## Ga$_2$MoTa$_2$ (P4/mbm)
r²SCAN results
mean density of states in a window of roughly ±0.2 eV centred on E$_F$: 0.270 states/eV per atom

## LuNi4Ga2Al (R-3m)
HSE results
computed E$_g$: 0.00 eV